Simulation summary

compound; symmetry; system; method; remark; ¹¹⁵In isotropic hyperfine constant [MHz]; ¹¹⁵In anisotropic HF coupling A_aniso (A∥ = A_iso + 2A_aniso) [MHz]
c-indium oxide; -; V_{In}, charge -2, spin 1/2, on the In site with 6 O at a mean 2.19 Å, about C1 symmetry, nucleus: In with 6 O at 2.07 to 2.28 Å, 2.28 Å from the atom with the most spin; DD-PBE0 on HSE06 geometries; "this charge is never the stable one; the isotropic part lacks core polarization"; -116; -1.35
InGaZnO4 (IGZO); P2/m, monoclinic; Al_{Zn}-N_{O}, Ga and Zn ordered in rows, charge +1, spin 1/2, on the O site with 2 Ga and 2 Zn at a mean 2.03 Å, about Cs symmetry, nucleus: In with 6 O at 2.15 to 2.23 Å, 3.19 Å from the atom with the most spin; PBEsol on HSE06 geometries; the isotropic part lacks core polarization; -4.47; -0.09